Computed values

We ran PBE+D3(BJ) on Nb2S3Se (P3m1) and found that its shear modulus (Hill average) is 20.75 GPa, its Young's modulus (Hill average) is 55.18 GPa, its elastic constant C11 is 169.7 GPa, its elastic constant C12 is 60.45 GPa, its elastic constant C13 is 11.54 GPa and its elastic constant C33 is 60.92 GPa.
We ran PET-OMat-S+D3(BJ) (machine-learned potential) on MoSeTe (P-6m2) and found that its shear modulus (Hill average) is 34.75 GPa, its Young's modulus (Hill average) is 86.21 GPa, its elastic constant C11 is 146.7 GPa, its elastic constant C12 is 43.72 GPa, its elastic constant C13 is 19.63 GPa and its elastic constant C33 is 74.53 GPa.